According to rev-vdW-DF2, atomic H adsorbed on Ni-terminated δ-Ni2Si(100) (axes b < a < c) precovered with 22.9 Ni per nm² (1.05 nm² cell) has a net Bader charge on the adsorbate of -0.23 e, a work function change on adsorption of 0.00 eV and a highest harmonic wavenumber of the adsorbate of 1199 cm-1.
At the rev-vdW-DF2 level, CH3OH adsorbed on the Mo(321) surface precovered with 3.6 × 10^14 N(CH3)2/cm² (cell cross-section 1.11 nm^2) shows a net Bader charge on the adsorbate of -0.12 e, a work function change on adsorption of -0.11 eV and a highest harmonic wavenumber of the adsorbate of 3214 cm-1.